Calculated properties

The neutral carbon self-interstitial in HfTi3CN3 (No. 38) (periodic cell with 32 atoms) was studied in HSEsol, where its average DOS within approximately ±0.4 eV of the Fermi level equals 0.265 states/eV per atom. Within EAM (force field), TiAg4 (I4/m) is found to have a polycrystalline shear modulus in the Voigt-Reuss-Hill approximation of 31.04 GPa, a VRH-averaged elastic modulus E of 84.72 GPa, an elastic stiffness c11 of 137.2 GPa, an elastic stiffness c12 of 81.48 GPa, an elastic stiffness c13 of 94.55 GPa and an elastic stiffness c33 of 124.9 GPa. A tantalum-for-antimony substitution in double perovskite InBa2SbO6 (1/4 substitution) was studied in r²SCAN, where its lattice constant a equals 8.301 Å, its mean distance between the dopant and its 6 nearest neighbours equals 1.995 Å and its lattice volume change on a per-atom basis equals 0.177 %. Nb2TaO6 (No. 136) was studied in r²SCAN, where its lattice constant a equals 4.922 Å, its c-axis length equals 8.825 Å, its mass per unit volume equals 7.188 g/cm3, its mean nearest-neighbor separation equals 1.996 Å and its closest atom–atom distance equals 1.947 Å.